With r2SCAN+rVV10, we obtain for the reaction GeCl2(g) + Cl* → GeCl3* (insertion in a surface bond) at a surface Sn atom next to Ge on Cl-covered Ge(001)-2×1 (2.56 nm² cell) (remark: not checked against measurements) an adsorption energy of the reactant before it reacts (negative values mean binding) of -0.47 eV and a ΔE$_{rxn}$ from the separated reactants to the product of -0.82 eV.
Calculations on an O atom (bonded to 4 In at 2.11 to 2.26 Å) in a-InGaO (In:Ga = 2:1) (defect-free quenched configuration #8) with r2SCAN with semicore states (remark: such values missed their lab check; a learned potential made the glass) yield a C_Q(¹⁷O) of -2.43 MHz.
Calculations on the gas-phase reaction Mo(N(CH3)2)4 + Si(NH2)4 → Mo(NHSi(NH2)3)(N(CH3)2)3 + HN(CH3)2 (second reactant: a molecular model of an amino group; surface modeled: silicon nitride) with ωB97M-V//ωB97X-D3(BJ) (remark: not checked against measurements; another of the model's groups binds in the highest saddle, which may lie too low) yield an enthalpic barrier at 298 K from infinitely separated reactants along the singlet reaction path of 22.7 kJ mol⁻¹.
Calculations on Y/Mo co-substituted Pca2₁ HfO$_{2}$ (Y on 12.5% of cation sites, Mo on 6.25% of cation sites) (zero external stress, random alloy modelled by one Hf$_{26}$Y$_{4}$Mo$_{2}$O$_{64}$ SQS) with HSE yield a mean static dielectric constant at fixed strain of 23.0, a static dielectric constant along the long a axis at fixed strain of 18.5, a static dielectric constant along b at fixed strain of 25.4 and a static dielectric constant along the polar c axis at fixed strain of 24.9.
With ωB97M-V/C-PCM//B3LYP-D4, we obtain for Si–Si bond cleavage in the SiGe cluster model SiF$_{3}$-Si(GeH$_{3}$)$_{3}$ by OH⁻ in aqueous solution (explicit solvation by 3 further H2O, 1 mol dm⁻³ etchant, by an associative mechanism) (remark: this method missed its lab check) a ΔG‡ of TS4 (H transfer) measured from the separated reactants at 25 °C of -57.8 kJ mol⁻¹ and a relative free energy of the product complex (PC) at 25 °C, with the sum of the isolated reactants set to zero of -169.4 kJ mol⁻¹.
Calculations on the recoil ejection of HfBr from the surface of m-HfO$_{2}$($\bar{1}$11) surface, modified from bare by replacing O with 2 Br (0.8 nm⁻²) (outward-normal kick to the whole HfBr group incl. shared ligands, 6 Hf-O and 1 Br-Hf bonds to the surface, Hf 2.67 Å below the highest atom, 1.31 nm² cell, 0 K, one trajectory, 20.61 eV recoil, departing fragment = kicked atoms plus ligands that stayed on them, minus any that broke away) with r2SCAN molecular dynamics yield an E$_{kin}$,n of the outgoing fragment at 14.54 fs of 18.35 eV, an E$_{kin}$,n of the outgoing fragment at 29.54 fs of 15.15 eV, an E$_{kin}$,n of the outgoing fragment at 43.29 fs of 12.73 eV, an E$_{kin}$,n of the outgoing fragment at 60.76 fs of 10.59 eV, an E$_{kin}$,n of the outgoing fragment at 78.48 fs of 9.13 eV and an E$_{kin}$,n of the outgoing fragment at 99.48 fs of 7.79 eV.
With r2SCAN on HSE06 geometries, we obtain for Ni on Si's site in zinc-blende SiGe (F-43m) (an ordered alloy, charge +1, spin 1/2, about C3v symmetry, nucleus: Si with 4 Ge at 2.40 Å, 7.84 Å from the atom with the most spin, mean of 3 alike) (remark: sensitive to the k-mesh; the isotropic part lacks core polarization) a ²⁹Si isotropic hyperfine coupling constant of -5.76 MHz and an axial spin-dipolar term b of the ²⁹Si A-tensor (A∥ = a$_{iso}$ + 2b) of -1.31 MHz.
With r²SCAN, we obtain for the nitrogen interstitial neighboring bismuth at a substitutional site in diamond cubic elemental silicon (Fd$\bar{3}$m, no. 227) (N↑ − N↓ equivalent to 0 μB at q = +2 and 1 μB at q = +1) (remark: one charge would lose its carrier to a band; such values missed their lab check) a FWHM at 0 K of the luminescence from electron capture by a centre of charge +2 of 0.07 eV.
With rev-vdW-DF2 on r2SCAN+rVV10 geometries, we obtain for one He atom in Si$_{30}$B$_{8}$O$_{72}$ glass (a borosilicate with cation ratio B:Si = 4:15) (most stable location in one simulation box, center-to-nearest-atom distance in undisturbed glass: 3.21 Å, shortest contact: He···O 3.21 Å) (remark: not checked against measurements; the glass is a bond-switching model) an incorporation energy relative to the isolated gas species (negative if bound) of -0.06 eV.
Calculations on Ar trapped at a vacancy of Rh in rhodium aluminide (Pm$\bar{3}$m, no. 221) (Ar neighbors: 8 Al + 6 Rh, incl. vacancy formation energy, μ(Ar) from Ar(g), μ(Rh) from elemental Rh) with r²SCAN (remark: not checked against measurements) yield a solution energy E$_{sol}$ excluding zero-point energy of 9.15 eV and a solution energy E$_{sol}$ including zero-point energy of 9.19 eV.
With PBEsol on r2SCAN geometries, we obtain for a recoiling N atom in BN (hexagonal BN structure, bonded to 3 B, 192-atom cell at 0 K, at r2SCAN+rVV10's lattice, kicked along [0 -1 1 0.32], 63° from pointing at a bonded neighbour, on a line that passes 1.2 Å from the B atom 2.6 Å ahead, one trajectory after a recoil of 24.8 eV) (remark: not checked against measurements) a stored defect energy after relaxation of 10.37 eV.
Calculations on the gas-phase oxidative addition Mo(CH2CHCHCH2)2 + CH3CH2I → Mo(CH2CHCHCH2)2(C2H5)I with r2SCAN-D4//ωB97X-D3(BJ) (remark: the same calculation in ωB97M-V missed its lab check on transition metals' reaction enthalpies; the path may end in a higher isomer of the product) yield a H(products) − H(reactants) at 298 K of -156.3 kJ mol⁻¹.
Calculations on the reaction [Hf(OH)$_{4}$(H$_{2}$O)$_{2}$] + C$_{6}$H$_{13}$NO$_{4}$ ⇌ [Hf(C$_{6}$H$_{10}$NO$_{4}$)(OH)(H$_{2}$O)$_{2}$] + 3 H$_{2}$O in aqueous solution (ligand, in any protonation state: bicinate) with r2SCAN-D4/SMD//B3LYP-D4 with 12 explicit outer waters (remark: not checked against measurements, and ωB97M-V/SMD's mean absolute error on binding constants is 2.5 log units) yield a log K at 25 °C of 7.3.
Calculations on the band of the antisymmetric N-H stretch of weakly hydrogen-bonded NH2 bonded to Si (2 modes per cell) at the reacting site after the step N-H* + HfCl4 → N-HfCl3* + HCl on α-cristobalite SiO2(101) with 4.9 NH2 per nm² (1.6 nm² cell) with GGA-PBEsol (remark: not checked against measurements; one of several forms of this termination; the product may have lower forms; rough, from few k-points) yield an IR band intensity per simulation cell (sum over both field directions parallel to the surface) of 120 km/mol.
With harmonic transition-state theory on optB88-vdW//rev-vdW-DF2, we obtain for the reaction Ni(CH2CHCH2)(Cp)* → Ni(CH2CHCH)(Cp)* + H* on Ni-terminated δ-Ni2Si(100) (axes b < a < c) precovered with 22.9 Ni per nm² (1.05 nm² cell) (remark: the same calculation in rev-vdW-DF2 missed its lab check on clean surfaces' barriers; an adsorbate's ring lies on the surface, and has nearly left its metal; an adsorbed state may be short-lived; the barrier may be too high, as the path starts above the reactants' lowest state; the program warned about an electronic state; may be too fast, as any rise to the separated fragments isn't counted) a lg(k$_{fwd}$/s⁻¹) at 200 °C of 8.5, a lg(k$_{fwd}$/s⁻¹) at 300 °C of 9.2 and a lg(k$_{fwd}$/s⁻¹) at 400 °C of 9.7.
Calculations on a gold dopant on a ruthenium site in ruthenium monosilicide (Pm$\bar{3}$m, no. 221) with RPBE on r2SCAN geometries (remark: not checked against measurements; may not be converged with the cell's size) yield a heat of solution of gold (references: bulk Au and bulk Ru) of 3.49 eV.